Ta on BeTe(110) | r2SCAN with HSE06 band edges (remark: this method failed a lab check: a barrier's change between two contacts on one III–V crystal; this method failed a lab check: a barrier's change between two nitrides or other such compounds on Si or Ge) | Ec − EF at the interface: 1.13 eV | EF − Ev at the interface: 1.28 eV
ZrH2 (101) (I4/mmm)/GaF3 (10-11) (R-3c), coincidence cell 2 | r2SCAN+rVV10 with HSE06 band edges (remark: this method failed a lab check: a barrier's change between two metals on one substrate) | Ec − EF at the interface: 1.14 eV | EF − Ev at the interface: 6.62 eV
Fm-3m Al(110) on Cmcm Sr3Sn2O7(100), fit 2 | r2SCAN+rVV10 with HSE06 band edges (remark: this method failed a lab check: a barrier's change between two metals on one substrate) | Ec − EF at the interface: -0.209 eV | EF − Ev at the interface: 4.34 eV
Sb (0001) (R-3m)/BaF2 (111) (Fm-3m) | r2SCAN+rVV10 with HSE06 band edges (remark: this method failed a lab check: a barrier's change between two metals on one substrate) | Ec − EF at the interface: 3.95 eV | EF − Ev at the interface: 4.88 eV
TaS2 (0001) (P6_3/mmc)/BaO (100) (Fm-3m) | r2SCAN+rVV10 with HSE06 band edges (remark: this method failed a lab check: a barrier's change between two metals on one substrate) | Ec − EF at the interface: 2.55 eV | EF − Ev at the interface: 0.681 eV
TiC (100) (Fm-3m)/Li3Sb (100) (Fm-3m) | r2SCAN+rVV10 with HSE06 band edges (remark: this method failed a lab check: a barrier's change between two metals on one substrate) | Ec − EF at the interface: 1.05 eV | EF − Ev at the interface: -0.0183 eV
PtSi on top of Ga2AsSb (001) | r2SCAN with HSE06 band edges (remark: this method failed a lab check: a barrier's change between two contacts on one III–V crystal; this method failed a lab check: a barrier's change between two nitrides or other such compounds on Si or Ge) | Ec − EF at the interface: 0.171 eV | EF − Ev at the interface: 0.240 eV
Pt(111) on La2O3(0001) (A-type sesquioxide structure) | r2SCAN+rVV10 with HSE06 band edges | Ec − EF at the interface: 3.32 eV
HfB2 on top of CdZnTe2 (110) | r2SCAN with HSE06 band edges (remark: this method failed a lab check: a barrier's change between two contacts on one III–V crystal; this method failed a lab check: a barrier's change between two nitrides or other such compounds on Si or Ge) | Ec − EF at the interface: 0.449 eV | EF − Ev at the interface: 1.03 eV
Ga (100) (Cmce)/BN (0001) (P6_3/mmc), coincidence cell 2 | r2SCAN+rVV10 with HSE06 band edges (remark: this method failed a lab check: a barrier's change between two metals on one substrate) | Ec − EF at the interface: 2.80 eV | EF − Ev at the interface: 2.72 eV
Fm-3m Pt(111) on Fm-3m RbI(110), fit 4 | r2SCAN+rVV10 with HSE06 band edges (remark: this method failed a lab check: a barrier's change between two metals on one substrate) | Ec − EF at the interface: 2.35 eV | EF − Ev at the interface: 2.26 eV
Li on GaP(110) | r2SCAN with HSE06 band edges (remark: this method failed a lab check: a barrier's change between two contacts on one III–V crystal; this method failed a lab check: a barrier's change between two nitrides or other such compounds on Si or Ge) | Ec − EF at the interface: 0.241 eV | EF − Ev at the interface: 1.99 eV
Fm-3m ZrN(100) on F-43m DyNiSb(100) | r2SCAN+rVV10 with HSE06 band edges (remark: this method failed a lab check: a barrier's change between two metals on one substrate; 4f levels left out) | Ec − EF at the interface: -0.0112 eV | EF − Ev at the interface: 0.443 eV
Ti3AlC (100) (Pm-3m)/NaBr (100) (Fm-3m) | r2SCAN+rVV10 with HSE06 band edges (remark: this method failed a lab check: a barrier's change between two metals on one substrate) | Ec − EF at the interface: 0.740 eV | EF − Ev at the interface: 4.60 eV
Ni (111)/Nb2O5 (110) (B-type pentoxide structure) | r2SCAN+rVV10 with HSE06 band edges | Ec − EF at the interface: 1.10 eV
CuPd (110)/LaScO3 (100) (orthorhombic perovskite structure) | r2SCAN+rVV10 with HSE06 band edges | Ec − EF at the interface: 2.91 eV
Ta2C (01-11) (P-3m1)/AlSb (110) (F-43m) | r2SCAN+rVV10 with HSE06 band edges (remark: this method failed a lab check: a barrier's change between two metals on one substrate) | Ec − EF at the interface: 0.875 eV | EF − Ev at the interface: 0.679 eV
Mg on top of CdTe (001) | r2SCAN with HSE06 band edges (remark: this method failed a lab check: a barrier's change between two contacts on one III–V crystal; this method failed a lab check: a barrier's change between two nitrides or other such compounds on Si or Ge) | Ec − EF at the interface: -0.244 eV | EF − Ev at the interface: 1.49 eV [experiment: Mg on CdTe: Schottky barrier for electrons 0.4 eV (low-resistivity n-type)]
NiAl (110)/BaO-terminated BaZrO3 (001) (cubic perovskite structure) | r2SCAN+rVV10 with HSE06 band edges | Ec − EF at the interface: 1.60 eV
La (0001) (P6_3/mmc)/AlN (0001)A (P6_3mc), coincidence cell 3 | r2SCAN+rVV10 with HSE06 band edges (remark: this method failed a lab check: a barrier's change between two metals on one substrate) | Ec − EF at the interface: 3.08 eV | EF − Ev at the interface: 2.56 eV
Cmcm Zr3AlN(010) on 4H SiC(10-10) | r2SCAN+rVV10 with HSE06 band edges (remark: this method failed a lab check: a barrier's change between two metals on one substrate) | Ec − EF at the interface: 1.72 eV | EF − Ev at the interface: 1.42 eV
RhGe on CdS(000-1) | r2SCAN with HSE06 band edges (remark: this method failed a lab check: a barrier's change between two contacts on one III–V crystal; this method failed a lab check: a barrier's change between two nitrides or other such compounds on Si or Ge) | Ec − EF at the interface: 0.561 eV | EF − Ev at the interface: 1.60 eV
Au (111) (Fm-3m)/BaS (100) (Fm-3m), coincidence cell 2 | r2SCAN+rVV10 with HSE06 band edges (remark: this method failed a lab check: a barrier's change between two metals on one substrate) | Ec − EF at the interface: 1.43 eV | EF − Ev at the interface: 1.64 eV
NbN (10-10) (P-6m2)/AlN (10-10) (P6_3mc) | r2SCAN+rVV10 with HSE06 band edges (remark: this method failed a lab check: a barrier's change between two metals on one substrate) | Ec − EF at the interface: 3.73 eV | EF − Ev at the interface: 1.91 eV